amorphous In-Ga-Zn-O (In:Ga:Zn = 2:1:3), Zn atom (bonded to 4 O; 2.92 Å from the defect) at an O vacancy holding two H (charge +2; as one H on metal and a hydroxyl; the missing O was bonded to 1 In and 3 Zn; nearest metals Zn at 1.7 Å, Zn at 2.2 Å, Zn at 2.2 Å, In at 2.5 Å and Zn at 3.0 Å) | HSE06 on r2SCAN geometries (remark: such values missed their lab check; a learned potential made the glass) | ⁶⁷Zn C_Q: -18.4 MHz